Computed values

With optB88-vdW on rev-vdW-DF2 geometries, we obtain for an ordered monolayer of C6H6O (R-OH → RO* + ½ H2, R = phenyl) on bare Au(111) (3.92 molecules per nm², 2 per cell) (remark: not checked against measurements; without the herringbone reconstruction) a per-molecule reaction energy ΔEr (from the uncoated surface and gaseous reactant, ΔEr < 0 favorable) of 0.26 eV.

Calculations on an ordered monolayer of the sulfonic acid C18H38O3S (R-SO3H → RSO3* + ½ H2, R = octadecyl) on pristine (110) facet of Ta (2-molecule cell, 5.21 molecules/nm²) with BEEF-vdW on rev-vdW-DF2 geometries (remark: not checked against measurements) yield a per-molecule reaction energy ΔEr (from the uncoated surface and gaseous reactant, ΔEr < 0 favorable) of -3.14 eV and a work function of the bare surface of 5.01 eV.

With BEEF-vdW on rev-vdW-DF2 geometries, we obtain for an ordered monolayer of the carboxylic acid C13H26O2 (R-COOH → RCOO* + ½ H2, R = dodecyl) on pristine (0001) facet of Ti (2-molecule cell, 3.85 molecules/nm²) (remark: not checked against measurements; r2SCAN+rVV10's magnetism here may be an artefact; a carboxylate has bent over, and binds through its carbon too; without spin, though the layer may be magnetic) a per-molecule reaction energy ΔEr (from the uncoated surface and gaseous reactant, ΔEr < 0 favorable) of -5.17 eV.

With rev-vdW-DF2, we obtain for an ordered monolayer of the amine C10H6F17N (R-NH2 → RNH2*, R = 1H,1H,2H,2H-perfluorodecyl) on bare CoSi2(111), ending in a Si-Co-Si trilayer (3.28 molecules per nm², 2 per cell) (remark: not checked against measurements) a per-molecule reaction energy ΔEr (from the uncoated surface and gaseous reactant, ΔEr < 0 favorable) of -1.43 eV, a SAM formation energy per area vs the unfunctionalized surface and gas-phase precursor (favorable when negative) of -4.7 eV/nm² and a work function of the bare surface of 5.32 eV.

With rev-vdW-DF2, we obtain for an ordered monolayer of the thiol C4H10S (R-SH → RS* + ½ H2, R = butyl) on pristine (10-10) facet of Ru (2-molecule cell, 3.49 molecules/nm²) (remark: not checked against measurements) a per-molecule reaction energy ΔEr (from the uncoated surface and gaseous reactant, ΔEr < 0 favorable) of -2.63 eV, a SAM formation energy per area vs the unfunctionalized surface and gas-phase precursor (favorable when negative) of -9.2 eV/nm² and a work function of the bare surface of 5.08 eV.

Calculations on an ordered monolayer of the sulfonic acid C12H26O3S (R-SO3H → RSO3* + H*, R = dodecyl, H* on a surface anion) on bare GaN(10-10) (2.43 molecules per nm², 2 per cell) with r2SCAN+rVV10 on rev-vdW-DF2 geometries (remark: not checked against measurements) yield a per-molecule reaction energy ΔEr (from the uncoated surface and gaseous reactant, ΔEr < 0 favorable) of -4.98 eV.

Calculations on an ordered monolayer of the silanetriol C7H10O3Si (O-H* + R-Si(OH)3 → O-Si(OH)2R* + H2O, R = benzyl) on 4H-SiC(0001):OH, with a 1:1 ratio of OH to top-layer Si atoms (2-molecule cell, 4.88 molecules/nm²) with optB88-vdW on rev-vdW-DF2 geometries (remark: not checked against measurements; on the hexagonally stacked one of this polytype's two terraces; the silanes aren't cross-linked) yield a per-molecule reaction energy ΔEr (from the uncoated surface and gaseous reactant, ΔEr < 0 favorable) of -0.24 eV.

Calculations on an ordered monolayer of the thiol C6H5F9S (R-SH → RS* + ½ H2, R = 1H,1H,2H,2H-perfluorohexyl) on pristine (0001) facet of Co (2-molecule cell, 3.81 molecules/nm²) with BEEF-vdW on rev-vdW-DF2 geometries (remark: not checked against measurements) yield a per-molecule reaction energy ΔEr (from the uncoated surface and gaseous reactant, ΔEr < 0 favorable) of -1.77 eV and a work function of the bare surface of 5.14 eV.

Calculations on an ordered monolayer of the phosphonic acid C10H6F17O3P (R-PO(OH)2 → RPO3H* + ½ H2, R = 1H,1H,2H,2H-perfluorodecyl) on bare Ir(111) (2.24 molecules per nm², 1 per cell) with BEEF-vdW on rev-vdW-DF2 geometries (remark: not checked against measurements; a thicker slab probably binds a little more strongly) yield a per-molecule reaction energy ΔEr (from the uncoated surface and gaseous reactant, ΔEr < 0 favorable) of -1.32 eV.

Calculations on an ordered monolayer of the carboxylic acid C3H6O2 (R-COOH → RCOO* + ½ H2, R = ethyl) on bare (110)-oriented NiAl surface (1-molecule cell, 4.33 molecules/nm²) with BEEF-vdW on rev-vdW-DF2 geometries (remark: not checked against measurements) yield a per-molecule reaction energy ΔEr (from the uncoated surface and gaseous reactant, ΔEr < 0 favorable) of -1.47 eV and a work function of the bare surface of 4.93 eV.

Calculations on an ordered monolayer of the thiol C6H5F9S (R-SH → RS* + ½ H2, R = 1H,1H,2H,2H-perfluorohexyl) on bare Rh(111) (2.3 molecules per nm², 1 per cell) with rev-vdW-DF2 (remark: not checked against measurements) yield a per-molecule reaction energy ΔEr (from the uncoated surface and gaseous reactant, ΔEr < 0 favorable) of -2.31 eV, a SAM formation energy per area vs the unfunctionalized surface and gas-phase precursor (favorable when negative) of -5.3 eV/nm² and a work function of the bare surface of 5.46 eV.

Calculations on an ordered monolayer of the alkyne C14H26 (R-C≡CH → RCC* + ½ H2, R = dodecyl) on pristine (111) facet of Ni (1-molecule cell, 4.81 molecules/nm²) with rev-vdW-DF2 (remark: not checked against measurements) yield a per-molecule reaction energy ΔEr (from the uncoated surface and gaseous reactant, ΔEr < 0 favorable) of -2.77 eV, a SAM formation energy per area vs the unfunctionalized surface and gas-phase precursor (favorable when negative) of -13.3 eV/nm² and a work function of the bare surface of 5.36 eV.